Simulation summary

Formula; Space group; System; Method; Remark; Ionization energy [eV]
Ag₂CdGeTe₂Se₂ (201̄) surface; C2; top layer Te, then Ge, from the bulk band edges; r2SCAN+rVV10; -; 5.36
Sr₅Cu₂O₈ (110) surface; I4/mmm; top layer a half-occupied layer of Sr, then 4 O, from the bulk band edges; hybrid DFT (HSE06); The ionisation energy lies outside the usual range, so it may be wrong; 1.90
La₄Cu₆MnS₁₀ (011̄) surface; P1̄; top layer Cu, then S, from the bulk band edges; DFT (r2SCAN); -; 4.81
CsFe₃(SeO₃)₂F₆ (101̄2) surface; P3̄m1; top layer F, then O, from the bulk band edges; r2SCAN+U; -; 7.82